{"formula": "intermetallic Ba5Pd6", "sg": "No. 65", "xc": "r2SCAN meta-GGA", "crystallographic density Dx [g/cm³]": 6.83, "energy relative to the most stable decomposition products [meV/atom]": 38, "cohesive energy [eV atom⁻¹]": 3.73, "Fermi-level density of states [per eV per atom]": 0.17}